Computed values

We ran DFT-PBEsol on HgGa4Sb4Te (R3m, rhombohedral) (uniaxial strain ∥ [11-20]: +1%) and found that its energy relative to the unstrained cell is 0.601 meV/atom and its uniaxial stress, positive in tension is 0.660 GPa.

When ordered In0.75Ga0.25Se (R3m, rhombohedral) (uniaxial strain ∥ [11-20]: +0.8%) is calculated with rVV10, the energy relative to the unstrained cell is 0.306 meV/atom and the uniaxial stress, positive in tension is 0.416 GPa.

When Ag2Cu2TiTe4 (I-42m, tetragonal) (-1.5% (001) biaxial strain) is calculated with r2SCAN+rVV10, the energy relative to the unstrained cell is 2.372 meV/atom and the mean in-plane stress, positive in tension is -0.986 GPa.

When ordered Ge0.3Si0.7 (Imm2, orthorhombic) (uniaxial strain ∥ [010]: +1%) is calculated with DFT-PBEsol, the energy relative to the unstrained cell is 0.956 meV/atom and the uniaxial stress, positive in tension is 1.467 GPa.

We ran PET-OMat-S (machine-learned potential) on RuO2 (P4_2/mnm, tetragonal) (sheared by +2.25% between the [100] and [001] axes) and found that its energy relative to the unstrained cell is 1.944 meV/atom and its shear stress is 2.596 GPa.

When ordered In0.4Al0.6N (R3m, rhombohedral) (-1% (0001) biaxial strain) is calculated with SevenNet-0+D3(BJ) (machine-learned potential), the energy relative to the unstrained cell is 2.882 meV/atom and the mean in-plane stress, positive in tension is -3.730 GPa.

When CaCoMnGe2 (I-4m2, tetragonal) (under biaxial strain of +1.5% in the (001) plane, other dimensions fixed) is calculated with PET-OMat-S (machine-learned potential), the energy relative to the unstrained cell is 4.249 meV/atom and the mean in-plane stress, positive in tension is 2.561 GPa.

When Lu3CuO6 (P-1, triclinic) (uniaxial strain ∥ [100]: +1%) is calculated with r2SCAN+D4, the energy relative to the unstrained cell is 0.669 meV/atom and the uniaxial stress, positive in tension is 1.760 GPa.

We ran MACE-MPA-0 (machine-learned potential) on ZrTiPd (P4/nmm, tetragonal) (+0.8% (001) biaxial strain) and found that its energy relative to the unstrained cell is 0.588 meV/atom and its mean in-plane stress, positive in tension is 0.636 GPa.

We ran PET-OMat-S (machine-learned potential) on Ni2Ge (P6_3/mmc, hexagonal) (under biaxial strain of +1% in the (11-20) plane, other dimensions fixed) and found that its energy relative to the unstrained cell is 2.690 meV/atom and its mean in-plane stress, positive in tension is 3.506 GPa.

When chalcopyrite CuAlSe2 (I-42d, tetragonal) (uniaxial strain ∥ [110]: +1.5%) is calculated with PET-OMat-S (machine-learned potential), the energy relative to the unstrained cell is 1.145 meV/atom and the uniaxial stress, positive in tension is 1.074 GPa.

When MgZnPb2Br8 (C2/m, monoclinic) (-4.5% [010] uniaxial strain, lateral dimensions fixed) is calculated with rVV10, the energy relative to the unstrained cell is 9.157 meV/atom and the uniaxial stress, positive in tension is -2.236 GPa.

When Al3BP3As (Pmm2, orthorhombic) (-0.75% (001) biaxial strain) is calculated with MACE-MPA-0 (machine-learned potential), the energy relative to the unstrained cell is 0.769 meV/atom and the mean in-plane stress, positive in tension is -0.867 GPa.

We ran DFT-PBEsol on ordered Al1.5Ga0.5O3 (Pc, monoclinic) (uniaxial strain ∥ [010]: +2%) and found that its energy relative to the unstrained cell is 3.899 meV/atom and its uniaxial stress, positive in tension is 7.113 GPa.

When rocksalt MgTe (+1.5% (111) biaxial strain) is calculated with DFT-r2SCAN, the energy relative to the unstrained cell is 3.859 meV/atom and the mean in-plane stress, positive in tension is 1.539 GPa.

We ran DFT (LDA) on rock-salt MgSe (Fm-3m) (+4.5% biaxial strain in the (110) plane) and found that its energy relative to the unstrained cell is 32.74 meV/atom and its mean in-plane stress, positive in tension is 5.753 GPa.